| Crystal | Space group | Case | Method | Remark | Result | experiment |
|---|---|---|---|---|---|---|
| VMoC₂ | Pmma, #51 | - | DFT-PBE | - | longest V–X distance (X = first-shell neighbor) 2.150 angstrom | - |
| GaP | R3̄m, #166 | - | PBE0@PBE | - | calculated E_g^dir 2.512 eV | GaP (zincblende, F-43m): smallest direct gap = 2.78 eV (300 K, at zone centre) |
| Ni₂CoFeB₄ | Cm, #8 | - | DFT-PBE | - | net magnetization 0.16 Bohr magnetons per atom | - |
| ordered HgS₀.₆Se₀.₄ | I4̄m2, #119 | at the lattice parameters of Cd₅S₃Se₂ | DFT (LDA) | - | calculated bandgap energy 0.00 eV | - |
| PbHfNSb | P3m1 | - | DFT-PBEsol | - | calculated bandgap energy 0.00 eV | - |
| marcasite-type RuAs₂ | - | (001) biaxial strain, ε_∥ = +3%, ε_⊥ = 0 | DFT-PBE | - | mean nearest-neighbour distance 2.538 angstrom; distance from ruthenium to the closest atom in its first coordination shell 2.538 angstrom; longest Ru–X distance (X = first-shell neighbor) 2.542 angstrom | - |
| PtSnTe₄ | - | atomically thin sheet, strained +2.4% along both in-plane axes | RPBE | - | calculated E_g^dir 0.517 eV | - |
| HfV4C3 | P63/mmc | at 7.5 GPa | DFT-PBEsol | - | volume per atom 10.6 A^3/atom | - |
| BiHfSrKO₆ | F4̄3m, #216 | (111)-plane biaxial strain: -1.5% | PET-OMat-S+D3(BJ) (machine-learned potential) | - | E_strain 5.074 meV atom⁻¹; mean in-plane stress (negative in compression) -3.819 GPa | - |
| Mo₃Ti₃Si₅ | Cm, #8 | pressure: 6 GPa | revTPSS | - | volume per atom 14.8 A^3/atom | - |
| PtHfS₂Se₂ | Pm, #6 | - | GW (G0W0@PBE) | - | calculated E_g^dir 1.394 eV | - |
| Al₂CoRu | I4/mmm, #139 | - | revPBE | doubtful: it includes the strain energy of another functional's geometry | ΔE_f -0.59 eV per atom | - |
| GaBAsSb | Pmm2, #25 | -1.5% axial strain in the [100] direction | DFT-PBE | - | cell length a 3.777 angstrom; b 3.889 angstrom; unit-cell parameter c 5.693 angstrom; theoretical density 5.504 g/cm^3; mean nearest-neighbour distance 2.300 angstrom; distance from arsenic to the closest atom in its first coordination shell 2.211 angstrom | - |
| TiZrBa₂O₆ | P4/mmm, #123 | (001)-plane biaxial strain: -0.75% | DFT-PBE | - | electron effective mass 0.64 m_0 | - |
| Pt3Cd4 | C2/m | -0.5% biaxial strain in the (001) plane | PET-OMat-S (machine-learned potential) | - | volume per atom 20.9 A^3/atom | - |
| W2Se3Te | P3m1 | - | optB88-vdW | - | direction-averaged hole mass m_h (harmonic mean) 0.916 m_0 | - |